{"compound": "laffittite (AgHgAsS3)", "method": "SevenNet-l3i5 (machine-learned potential)", "ΔHf [eV atom⁻¹]": -0.13}
{"compound": "ordered Hf0.25Ti0.75O2", "space_group": "Pmm2", "method": "DFT (PBE)", "ΔHf [eV atom⁻¹]": -3.10}